β-Si3N4 in P63/m, Mg on Si's site, neutral, 2 unpaired electrons, 1e20 defects/cm³, 300 K, relaxation-time approximation
functional: r2SCAN + T-matrix and Boltzmann transport
remark: this method missed its lab check; leaves out scattering by the defect's spin or reorientation; this method makes the pure crystal's conductivity far too high; the force constants are rough; sensitive to a small gap between the defect's levels
phonon frequency at 50% cumulative lattice thermal conductivity: 2.7 THz
phonon mean free path at 50% cumulative thermal conductivity: 330 nm

pair of neutral Ge and Re atoms in vacuum, state: lowest found, energy reference: free atoms
functional: scalar-relativistic PBE0
remark: not checked against measurements; lacks spin-orbit coupling, which matters here
interaction energy at a separation of 1.6 Å: 9.845 eV
interaction energy at a separation of 1.8 Å: 1.411 eV
interaction energy at a separation of 2 Å: -1.891 eV
interaction energy at a separation of 2.2 Å: -2.844 eV

amorphous InGaZnO4, O atom (neighbours Zn at 1.89 Å (which has 4 O), In at 2.14 Å (6 O), Zn at 2.20 Å (5 O), In at 2.21 Å (6 O)), no defects, quench #3, broadening = 1 eV, energy calibrated to expt. ZnO peak
functional: r2SCAN with half a core hole
remark: not checked against measurements; a learned potential made the glass
absolute height of the 1st of 4 peaks in the oxygen K-edge absorption spectrum: 0.86 Mb
O K-edge absorption cross section at the 2nd of 4 peaks: 0.94 Mb
σ_abs at the 3rd of 4 O K-edge peaks: 0.96 Mb
O K-edge absorption cross section at the 4th of 4 peaks: 0.77 Mb

monoclinic hafnium dioxide in P21/c, #14, N atom occupying an O lattice site neighboring interstitial H, q = -1, S = 1/2, 3-fold coordinated O site with a mean Hf–O distance of 2.08 Å, approximate C1 symmetry
functional: PBEsol on HSE06 geometries
remark: this charge is never the stable one
summed spin population Σρ(H): 0.01 electrons
summed spin population Σρ(Hf): 0.63 electrons
summed spin population Σρ(N): 0.01 electrons
summed spin population Σρ(O): 0.35 electrons

initially bare Si0.5Ge0.5(100), with buckled dimers (p(2×2)), after adsorbing 6.5 Br per nm², reaction Br(g) → Br(surface), 1.23 nm² cell
functional: rev-vdW-DF2//r2SCAN+rVV10
remark: r2SCAN+rVV10 missed its lab check on metals; one random arrangement of the alloy
coverage-averaged reaction energy, 0 → this coverage: -3.18 eV

the reaction Si3H8* → SiH3SiH2* + SiH3* on Si-terminated IrSi(011) (axes b < a < c)
functional: rev-vdW-DF2
remark: this method missed its lab check; it probably has a faster way to split; only an estimate, as no saddle converged
forward activation barrier from the adsorbed reactant: 0.00 eV
transition-state energy referenced to the vapor-phase reactant: -0.60 eV

Os on Cu(111) in pseudomorphic registry, 3 ML coverage
functional: r2SCAN+rVV10
work function Φ: 5.51 eV
closest film–substrate contact to Cu, first film layer: 2.68 Å
q_Bader per atom (first layer): -0.08 e
abs(ms) per atom in the topmost layer, Hirshfeld partitioning: 0.00 μB
Ed − EF of the surface layer: -2.10 eV

NaTl-type ZnLi in Fd-3m, #227
functional: r2SCAN
remark: not checked against measurements
ρ₀λ product (constant mean free path approximation): 8.48 ×10⁻¹⁶ Ω m²

CHC(ads) → C2(ads) + H(ads) on Si-terminated TaSi2(10-12)
functional: optB88-vdW//rev-vdW-DF2
remark: the same calculation in rev-vdW-DF2 missed its lab check
forward activation barrier from the adsorbed reactant: 1.75 eV

the reaction CH3CH(CH3)NC(CH3)NC(CH3)CH3* → CH3CH(CH3)NC(CH3)NC(CH2)CH3* + H* on Co/Si-terminated CoSi(100)
functional: rev-vdW-DF2
remark: this method missed its lab check
forward activation barrier from the adsorbed reactant: 0.28 eV
transition-state energy referenced to the vapor-phase reactant: -2.43 eV

(10-10) surface of AlN with one NH2 group bonded to each outermost aluminum and one hydrogen atom to each outermost nitrogen, band of the Al-N stretch of NH2 bonded to Al (mixed with the motion of the slab's own bonds; the lower in wavenumber of 2 such; 2 modes per cell) at the reacting site before the step N-H* + Hf(NMe2)4 → N-Hf(NMe2)3* + HNMe2, cell area 0.9 nm²
functional: PBEsol
mean length of the bonds involved in the stretch: 1.843 Å

4H-carborundum in P63mc, #186, Si on the C site, 4H polytype, charge +1, spin 1/2, on the quasi-cubic site of C, about C1 symmetry, nucleus: Si with 3 C at 1.85 to 1.88 Å and 1 Si at 2.20 Å, 2.2 Å from the atom with the most spin
functional: r2SCAN on HSE06 geometries
local spin population from Voronoi analysis: 0.069 electrons